When the (041) surface plane of Co5Ni7 (space group #65) is calculated with r²SCAN, the surface energy per unit area is 2.5 J m⁻².